Simulation summary

According to HSE06, Ti(Yb) in rock-salt ytterbium arsenide (1 out of 16) has an average DOS within approximately ±0.4 eV of the Fermi level of 0.935 states/eV per atom.
According to HSE06, v(Ca)^{0} in Ca2RhPd3Ge4 [P-4m2] (40-atom supercell) has an average DOS within approximately ±0.4 eV of the Fermi level of 0.335 states/eV per atom.
According to HSE06, Au(Ag) in AgCu6 [I4/mmm] (1 out of 5) has an average DOS within approximately ±0.4 eV of the Fermi level of 0.229 states/eV per atom.
At the HSE06 level, a neutral Sc vacancy (13-fold site) in Sc3Ge2 [R-3] (30-atom cell) shows an average DOS within approximately ±0.4 eV of the Fermi level of 0.371 states/eV per atom.
According to r2SCAN, W2TiSi2C5 [R3m] has an average DOS within approximately ±0.4 eV of the Fermi level of 0.362 states/eV per atom.
According to r2SCAN, Rh(Sn) (6-fold site) in Pt2Sn3 [P63/mmc] (with 16.7% rhodium) has an average DOS within approximately ±0.4 eV of the Fermi level of 0.460 states/eV per atom.
At the vdW-DF3-opt2 level, Sc2Pt4ZnSi3 [P-4m2] shows an average DOS within approximately ±0.4 eV of the Fermi level of 0.572 states/eV per atom.
At the HSE12s level, MgRh2Zn3Si2 [P3m1] shows an average DOS within approximately ±0.4 eV of the Fermi level of 0.169 states/eV per atom.
At the HSE06 level, calcium disilicide (CaSi2) [I41/amd] shows an average DOS within approximately ±0.4 eV of the Fermi level of 0.236 states/eV per atom.
According to MS-PBEl, Cs4O5At [I4] (remark: doubtful: the average over energy may be far from the value at the Fermi level itself, and can even change the other way) has an average DOS within approximately ±0.4 eV of the Fermi level of 0.274 states/eV per atom.
At the LDA level, v(Cu)^{0} (11-fold site) in TiCu2Al3 [Pm] (24-atom supercell) shows an average DOS within approximately ±0.4 eV of the Fermi level of 0.469 states/eV per atom.
At the rMS-RPBEl level, In(Pd) in CaPdAl6 [P4/mmm] (1 out of 4) shows an average DOS within approximately ±0.4 eV of the Fermi level of 0.250 states/eV per atom.